With PBE+D3(BJ), we obtain for an ultrathin sheet of CdSn3O4 (space group Amm2, no. 38) (1 ML) a calculated bandgap of 1.52 eV.

Calculations on AlBNP (11-20) (space group P3m1, no. 156) (7.9 Å slab) with HSE06@PBE yield a calculated minimum vertical band gap of 2.505 eV.

With PBE+D3(BJ), we obtain for ordered InSe0.5S0.5 (space group Cm, no. 8) a length of lattice vector a of 6.861 Å, a b of 3.961 Å, a c-axis lattice parameter of 8.483 Å, a mass per unit volume of 5.095 g cm⁻³, an average distance from each atom to its closest neighbor of 2.598 Å and an avg. distance from Se to its 3 NNs of 2.640 Å.

Calculations on an iodine-for-selenium substitution (site 1 of 3) in ordered SnS1.25Se0.75 (space group P1, no. 1) (site fraction 1/6) with PBE+D3(BJ) yield a substitution energy of -0.12 eV.

Calculations on ordered W0.5Mo0.5N (space group P63/mmc, no. 194) with PET-OMat-S (machine-learned potential) yield a formation energy per atom of -0.35 eV/atom.

Experiment gives Bi2Te3 (R-3m) an ionisation energy of 5.3 eV (photoemission threshold). Calculations on an ultrathin sheet of bismuth telluride (space group R-3m, no. 166) (2 ML) with PBEsol0 yield an ionization potential of 5.57 eV.

Calculations on In3Al2P3As2 (space group Cm) with DFT (PBEsol) yield a length of lattice vector a of 7.087 Å, a b of 4.092 Å and a c-axis lattice parameter of 16.94 Å.

With DFT-LDA, we obtain for ScGaYAlN4 (space group Pm, no. 6) an electron band mass of 0.33 m_0.

With DFT (PBEsol), we obtain for chalcopyrite silver gallium telluride (110) (4.4 Å slab) an average distance from each atom to its closest neighbor of 2.579 Å, a geometric slab thickness excluding atomic radii of 3.312 Å and a minimum nearest-neighbour distance of 2.535 Å.

With DFT (PBE), we obtain for the (001) surface of rock-salt YN (space group Fm-3m) (7.4 Å film) an ionization potential of 3.17 eV.

With DFT (PBE), we obtain for Lu4Ag2LiCuS8 (space group Cm, no. 8) (remark: doubtful: it includes the strain energy of another functional's geometry) a formation energy per atom of -1.42 eV/atom.

With PBE+D3(BJ), we obtain for a neutral Te vacancy (next to 3 Ti) in TiMoSe2Te2 (space group P3m1) (24-atom cell, from the pure elements) a formation energy E_f of 1.21 eV.

With DFT (PBE), we obtain for orthorhombic iron ditelluride (010) (12.5 Å slab) (remark: doubtful) a surface energy per unit area of 0.83 J/m2.

Measurements on As (R-3m) find a work function of 4.72 eV (photoelectric). Calculations on α-arsenic (11-20) (17.1 Å slab) with DFT (PBEsol) yield a work function of 4.78 eV.

Calculations on a neutral arsenic monovacancy in GaAl3AsSb3 (space group R3m, no. 160) (32-site supercell) with r2SCAN meta-GGA yield an average outward breathing displacement of the defect's nearest neighbours of -0.165 Å and a maximum atomic displacement in the host lattice of 0.879 Å.

With r²SCAN+rVV10, we obtain for an ultrathin sheet of ordered Bi2S1.5Te1.5 (space group C2/m, no. 12) (2 ML) a conduction band minimum below the vacuum level of 5.00 eV.